Computed values

Formula	Symmetry	Case	Functional	Remark	Defect formation energy [eV]
LuPdAs	P31m	neutral interstitial palladium (Pd$_{i}$), 27-site supercell, all Δμ = 0 relative to the elemental phases	BEEF-vdW	doubtful: it includes the strain energy of another functional's geometry	3.7
ordered PbS$_{0.625}$Se$_{0.375}$	Pmm2	neutral selenium vacancy defect (Vac$_{Se}$) (site 1 of 3), 32-site supercell, all Δμ = 0 relative to the elemental phases	vdW-DF-cx	doubtful: it includes the strain energy of another functional's geometry	2.4